With WC+SOC, we obtain for CsK3S2 in P-4m2 a theoretical Eg^dir of 2.168 eV.